Crystal  Space group  System  Functional  Remark  Result
MgCd4Zn3O8  P3m1  neutral Zn-on-Cd antisite (site 2 of 4), 48-atom cell  r²SCAN  -  mean radial shift ⟨Δr⟩ of the defect's first neighbours (negative if inward) -0.194 Å; maximum host-atom displacement 0.225 Å
ZrCuScSe4  Imma  Sc-site Y, substitution level 1/4  PET-MAD-S 1.6 (machine-learned potential)  -  substitutional energy -0.4 eV
Co2NiAl3  P4/mmm  neutral Al vacancy (next to 4 Co and 4 Ni), 24-atom cell, from the pure elements  mBEEF  doubtful: it includes the strain energy of another functional's geometry  energy of formation 3.0 eV
Nb4Mo3Cr  P4/mmm  -  PBEsol  -  volume 16 Å^3/atom
Ga2BaSi2  Cmcm  neutral missing Ga atom, 30-atom supercell, elemental reference states  r²SCAN  -  energy of formation 2.0 eV
HfZr2Cu  P4/mmm  (110) surface, 11.1 Å film  PBEsol  -  work function 3.9 eV
Al2Zn3Cu4  P-3m1  -  r²SCAN  -  volume 13 Å^3/atom
BiPdMg2  P4/mmm  -  r²SCAN-L  doubtful  Fermi velocity averaged over the Fermi surface 8.178 10⁵ m/s